{"compound": "cubic In2O3", "system": "Se-on-O substitution, charge +1, spin 1/2, about C1 symmetry, nucleus: O with 4 In at 2.13 to 2.27 Å, 3.19 Å from the atom with the most spin", "method": "r²SCAN on HSE06 geometries", "remark": "this charge is never the stable one", "e²qQ/h for ¹⁷O [MHz]": -2.00, "Voronoi atomic spin population ρ [electrons]": 0.059}
{"compound": "alpha-Al2O3", "space_group": "R-3c, #167", "system": "Cu in an interstitial position neighboring a Ga-on-Al substitution, charge +2, spin 1/2, about C1 symmetry, nucleus: O with 4 Al at 1.90 to 2.10 Å and 1 Cu at 2.00 Å, 2.0 Å from the atom with the most spin", "method": "r²SCAN on HSE06 geometries", "e²qQ/h for ¹⁷O [MHz]": 1.90, "Voronoi atomic spin population ρ [electrons]": 0.046}